{"formula": "amorphous In-Ga-Zn oxide (In:Ga:Zn = 2:1:2)", "case": "O vacancy (charge +1; the missing O was bonded to 1 In, 1 Ga and 1 Zn; nearest metals Ga at 1.9 Å, Zn at 2.1 Å, Zn at 2.6 Å, In at 3.0 Å and Ga at 3.7 Å)", "xc": "HSE06 on r2SCAN geometries", "remark": "not checked against measurements; a learned potential made the glass; this form is never the stable one in HSE06", "RMS field spread σB of the whole In, Ga and H EPR hyperfine pattern about its center of gravity [mT]": 67.7, "residual In, Ga and H hyperfine-induced ESR width without the dominant nucleus (SD of the full spectrum about its centre) [mT]": 13.0, "spin PR (fraction of the ~160-atom supercell)": 0.036}
{"formula": "low-density a-InGaZnO4 (ρ = 5.53 g/cm³)", "case": "O vacancy (charge +1; the missing O was bonded to 3 In and 1 Ga; nearest metals In at 1.8 Å, Ga at 2.0 Å, In at 2.5 Å, In at 2.6 Å and Zn at 3.2 Å)", "xc": "HSE06 on r2SCAN geometries", "remark": "not checked against measurements; a learned potential made the glass; this form is never the stable one in HSE06", "RMS field spread σB of the whole In, Ga and H EPR hyperfine pattern about its center of gravity [mT]": 207.5, "residual In, Ga and H hyperfine-induced ESR width without the dominant nucleus (SD of the full spectrum about its centre) [mT]": 28.8, "spin PR (fraction of the ~170-atom supercell)": 0.051}
{"formula": "In-Ga-O in the amorphous phase (In:Ga at. ratio 1:5)", "case": "interstitial H (charge 0; as H on metal; nearest metals Ga at 2.2 Å, In at 2.8 Å, Ga at 2.8 Å, Ga at 3.0 Å and Ga at 3.1 Å)", "xc": "LAK on r2SCAN geometries", "remark": "not checked against measurements; a learned potential made the glass; the structure isn't a minimum in HSE06; this form is never the stable one in HSE06", "RMS field spread σB of the whole In, Ga and H EPR hyperfine pattern about its center of gravity [mT]": 24.8, "residual In, Ga and H hyperfine-induced ESR width without the dominant nucleus (SD of the full spectrum about its centre) [mT]": 9.1, "spin PR (fraction of the ~180-atom supercell)": 0.017}
{"formula": "amorphous In-Ga-Zn-O (In:Ga:Zn = 2:1:1)", "case": "O vacancy (charge +1; the missing O was bonded to 2 In and 2 Zn; nearest metals Zn at 2.2 Å, In at 2.2 Å, In at 2.3 Å, Zn at 2.5 Å and Zn at 3.5 Å)", "xc": "r2SCAN", "remark": "not checked against measurements; a learned potential made the glass; it may ionize in a larger cell; this form is never the stable one in HSE06", "RMS field spread σB of the whole In, Ga and H EPR hyperfine pattern about its center of gravity [mT]": 163.4, "residual In, Ga and H hyperfine-induced ESR width without the dominant nucleus (SD of the full spectrum about its centre) [mT]": 95.6, "spin PR (fraction of the ~170-atom supercell)": 0.143}